r2SCAN meta-GGA run on Li4YPu3S8 (R-3m) finished: occupation n_4d per Y atom = 1.7, occupation n_6d per Pu atom = 2.1, occupation n_5f per Pu atom = 5.3, normalized first moment of the occupied Pu 5f projected density of states about the VBM = -0.72 eV, occupation n_3p per S atom = 4.7, normalized first moment of the occupied S 3p projected density of states about the VBM = -3.06 eV
r2SCAN meta-GGA run on Y4ScMg5 (P4/mmm) finished: Sc–Mg nearest-neighbor distance = 3.15 Å, Y–Mg nearest-neighbor distance = 3.29 Å
r2SCAN meta-GGA run on Ca2Y2Zn3 (R-3m) finished: position of the reflectivity dip = 570 nm, reflectance at the local minimum of the reflection spectrum = 42 %
r2SCAN meta-GGA run on HfAgAu2 (Pmmn) finished: N_5d(E_F) of Hf in states/(eV·Hf atom) = 0.96, N_4d(E_F) of Ag in states/(eV·Ag atom) = 0.047, N_5d(E_F) of Au in states/(eV·Au atom) = 0.085
r2SCAN meta-GGA run on Ca2Pt4AgGa3 (P-4m2) finished: CIE L* = 81, a* = -1, b* (CIELAB color) = 6, chroma in the CIE L*a*b* colour space = 6
r2SCAN+rVV10 run on Fr2CaBr4 (I4/mmm) finished: E_f = -2.16 eV per atom
r2SCAN+U+rVV10 shifted to the HSE06 gap run on Rb2MgMnCl6 (R-3m) finished: n_o(589 nm) = 1.71, c-axis refractive index at 589 nm = 1.72
r2SCAN meta-GGA run on Sc3P2Te (P-3m1) finished: occupation n_5p per Te atom = 4.7, mean energy of the filled tellurium 5p states measured from the Fermi level = -3.83 eV